Calculated properties

## 4H-SiC (space group P63mc), Sn on C's site, 4H polytype, hexagonal (h) C site, charge +1, 1 unpaired electron, no free-carrier scattering, 1e20 defects/cm³, averaged over directions
PBEsol (partly with r²SCAN force constants) + T-matrix and Boltzmann transport results
remark: the same calculation in r2SCAN missed its lab check on dopants that give free carriers; the defect's scattering is probably a little low; leaves out scattering by the defect's spin or reorientation; rough, as its electronic state depends on the k-points; sensitive to a small gap between the defect's levels
κ_lat at 300 K with boundary scattering (L = 20 nm): 21.9 W/(m K)
κ_lat at 300 K with boundary scattering (L = 100 nm): 41.3 W/(m K)
κ_lat at 300 K with boundary scattering (L = 1000 nm): 61.5 W/(m K)